Computed values

| formula | space group | functional | magnetic moment [μ_B/atom] |
|---|---|---|---|
| intermetallic YIr3 | #57 | r2SCAN | 0.00 |
| Sr3La3Zn2RuO12 | #8 | r2SCAN | 0.00 |
| IrPd14Ge5Te6 | Cm | r2SCAN | 0.00 |
| LuAgCu3In3Si4S16 | #81 | r2SCAN | 0.00 |
| KSc2NbS4 (potassium scandium niobium sulfide) | #13 | r2SCAN | 0.00 |
| Mg63Zn8GeN48 | #143 | r2SCAN | 0.00 |
| Zn10Sn3O13 | P-3m1 | r2SCAN | 0.00 |
| KBa3Ga5Se10Cl2 | #1 | r2SCAN+rVV10 | 0.00 |